{"compound": "ScLiS2", "space_group": "P3m1", "method": "r2SCAN meta-GGA", "computed band gap [eV]": 2.25}
{"compound": "Be3Zn2S5", "space_group": "R3m, rhombohedral", "method": "PET-OMat-S (machine-learned potential)", "remark": "without LO-TO splitting", "highest zone-center phonon [cm-1]": 619}